DFT results

Task: estimate the transition-state theory on HSE06-D3(BJ)//r2SCAN+rVV10 result for the reaction [C4H9S]* + Y(MeCp)3 → MeCp* + [C4H9S]Y(MeCp)2 (Y(MeCp)3 = tris(methylcyclopentadienyl)yttrium) at a full inhibitor layer of butanethiol (bound by BuSH + OH* → C4H9S* + H2O; 3.3 per nm²) on non-crystalline HfO2 with 6.7 surface OH groups per square nanometer (surface cell area 1.19 nm², p = 10 Pa) (remark: not checked against measurements; crowded by its periodic images; from a constrained structure, not a true saddle; in the adsorbed product the ligand only bridges to the surface; one patch of a glass that a learned potential made; with estimated vibrations).
Answer: log10 of the net rate per site in s⁻¹, ignoring competing reactions (150 °C) -8.4, log10 of the net rate per site in s⁻¹, ignoring competing reactions (250 °C) -7.2 and log10 of the net rate per site in s⁻¹, ignoring competing reactions (350 °C) -6.6